Q: What does RPBE-D3//r2SCAN+rVV10 give for GaEt3 adsorbed on bare Cu2O(111) (coverage 0.81 per nm², reacted: split into GaC4H10 (on O) and CuC2H5O (with CuO from the surface, unbound), 1 Ga-C bond opened) (remark: not checked against measurements; other products may be lower)?
A: The reactive adsorption energy from the gas (negative if exothermic) is -3.32 eV.

Q: What does ωB97M-V//r2SCAN+rVV10 give for InMe3 adsorbed on bare 4H-SiC(11-20) (coverage 0.93 per nm², reacted: split into InCH3 (on C and Si), CH3 (on Si) and CH3 (on C), 2 In-C bonds opened) (remark: the same calculation in r2SCAN+rVV10 missed its lab check; other products may be lower)?
A: The reactive adsorption energy from the gas (negative if exothermic) is -5.35 eV.

Q: What does r2SCAN+rVV10 give for Pt(MeCp)Me3 adsorbed on bare β-Si3N4(0001) (coverage 0.67 per nm², reacted: split into PtC9H15 (on N and Si) and H (on N), 3 Pt-C and 1 C-H bonds opened) (remark: not checked against measurements; the surface is metastable, as it has a lower form; other products may be lower)?
A: The reactive adsorption energy from the gas (negative if exothermic) is -7.44 eV.

Q: What does r2SCAN+rVV10 give for SiMe3(NMe2) adsorbed on fluorinated rutile SnO2(110), with 4.7 terminal F and 4.7 bridging F per nm² (coverage 0.78 per nm², reacted: its Si on 2 F, rearranged, and in the adsorbate 1 Si-C bond opened and 1 C-N bond formed) (remark: not checked against measurements; electrons probably enter the slab's conduction band, so it's sensitive to the cell and method; depends on the slab's thickness; other products may be lower)?
A: The reactive adsorption energy from the gas (negative if exothermic) is -2.34 eV.

Task: estimate the RPBE-D3//r2SCAN+rVV10 result for InMe3 adsorbed on bare anatase TiO2(001) (coverage 0.78 per nm², reacted: split into InCH3 (on O) and 2 × CH3 (on Ti), 2 In-C bonds opened) (remark: not checked against measurements; the real surface's reconstruction is left out; the surface is metastable, as it has a lower form; other products may be lower).
Answer: reactive adsorption energy from the gas (negative if exothermic) -2.13 eV

Q: What does ωB97M-V//r2SCAN+rVV10 give for ZnEt2 adsorbed on bare amorphous Al2O3 (coverage 0.90 per nm², reacted: split into ZnC2H5 (on O) and C2H5 (on Al), 1 Zn-C bond opened) (remark: not checked against measurements; one small patch, and a learned potential made the glass; other products may be lower)?
A: The reactive adsorption energy from the gas (negative if exothermic) is -1.95 eV.

Task: estimate the rev-vdW-DF2//r2SCAN+rVV10 result for CF2 adsorbed on fluorinated rutile GeO2(110), with 5.6 terminal F and 5.6 bridging F per nm² (coverage 0.93 per nm², reacted: CF3 (with F from the surface, on Ge)) (remark: not checked against measurements; depends on the slab's thickness; other products may be lower).
Answer: reactive adsorption energy from the gas (negative if exothermic) -1.29 eV

Task: estimate the r2SCAN+rVV10 result for W(CO)6 adsorbed on aminated monoclinic HfO2(001), with 3.8 bridging NH2 and 3.8 bridging OH per nm² (coverage 0.95 per nm², reacted: WC6H2NO6 (with NH2 from the surface, on Hf)) (remark: not checked against measurements; the surface is metastable, as it has a lower form; other products may be lower).
Answer: reactive adsorption energy from the gas (negative if exothermic) -1.03 eV

Q: What does rev-vdW-DF2//r2SCAN+rVV10 give for adsorbed CF on TMS-capped α-cristobalite SiO2(101), 2.4 O-TMS/nm² and 2.4 OH/nm² (coverage 0.61 per nm², reacted: C2H3F (with CH3 from the surface, on Si)) (remark: not checked against measurements; one of several forms of this termination; other products may be lower)?
A: The reactive adsorption energy from the gas (negative if exothermic) is -3.19 eV.

Q: What does r2SCAN+rVV10 give for RuO4 on the Ge(100)-(2×1):H surface, one H on every dimer atom (coverage 0.78 per nm², reacted: split into GeRuO3H (with GeH from the surface, on Ge) and O (on Ge), 1 Ru-O bond opened) (remark: not checked against measurements; other products may be lower)?
A: The reactive adsorption energy from the gas (negative if exothermic) is -3.71 eV.

Q: What does r2SCAN+rVV10 give for MoCl5 adsorbed on bare Ti(0001) (coverage 0.84 per nm², reacted: split into MoCl2 (on Ti) and 3 × Cl (on Ti), 3 Mo-Cl bonds opened) (remark: this method missed its lab check; the slab's magnetism is unchecked; the slab's magnetism is probably much exaggerated; other products may be lower)?
A: The reactive adsorption energy from the gas (negative if exothermic) is -11.73 eV.

Task: estimate the RPBE-D3//r2SCAN+rVV10 result for MoCl5 adsorbed on a bare AlN(10-10) slab (coverage 1.08 per nm², reacted: split into MoCl4 (on Al and N) and Cl (on Al), 1 Mo-Cl bond opened) (remark: not checked against measurements; other products may be lower).
Answer: reactive adsorption energy from the gas (negative if exothermic) -6.40 eV

Task: estimate the rev-vdW-DF2//r2SCAN+rVV10 result for CF on Si(111) whose top Si atoms each carry one H (coverage 0.87 per nm², reacted: CHF (with H from the surface, on Si)) (remark: not checked against measurements).
Answer: reactive adsorption energy from the gas (negative if exothermic) -3.28 eV

Task: estimate the vdW-DF2 result for C2H6 adsorption on the pristine TiN(111) slab with Ti termination (coverage 1.08 per nm², reacted: split into C2H2 (on Ti) and 4 × H (on Ti), 4 C-H bonds opened) (remark: the same calculation in r2SCAN+rVV10 missed its lab check; other products may be lower).
Answer: reactive adsorption energy from the gas (negative if exothermic) -4.79 eV

Q: What does r2SCAN+rVV10 give for tBuOH adsorbed on bare monoclinic ZrO2(-111) (coverage 0.75 per nm², reacted: split into C4H9O (on Zr) and H (on O), 1 O-H bond opened) (remark: other products may be lower)?
A: The reactive adsorption energy from the gas (negative if exothermic) is -1.61 eV.

Task: estimate the r2SCAN+rVV10 result for SiH(NMe2)3 adsorbed on bare bixbyite In2O3(111) (coverage 0.56 per nm², reacted: split into SiC6H18N3 (on In and O) and H (on O), 1 Si-H bond opened) (remark: not checked against measurements; electrons probably enter the slab's conduction band, so it's sensitive to the cell and method; other products may be lower).
Answer: reactive adsorption energy from the gas (negative if exothermic) -3.98 eV

Task: estimate the ωB97M-V//r2SCAN+rVV10 result for Si2Cl6 adsorbate on a clean wurtzite ZnO(10-10) slab (coverage 0.75 per nm², reacted: split into Si2Cl5 (on O and Zn) and Cl (on Zn), 1 Si-Cl bond opened) (remark: not checked against measurements; other products may be lower).
Answer: reactive adsorption energy from the gas (negative if exothermic) -4.16 eV

Task: estimate the HSE06-D3//r2SCAN+rVV10 result for Si2Cl6 on the GaN(0001) surface with 3/4 ML NH2 and 1/4 ML NH3 on the top Ga atoms (coverage 0.95 per nm², reacted: split into Si2NH2Cl5 (with NH2 from the surface, unbound) and Cl (on Ga), 1 Si-Cl bond opened) (remark: not checked against measurements; the slab has an unscreened polarization field; other products may be lower).
Answer: reactive adsorption energy from the gas (negative if exothermic) -1.74 eV